DFT-PBEsol predicts that the (100) surface of LaRuPdSi2 [I-4m2] (8.2 Å film) has a calculated band gap of 0.00 eV.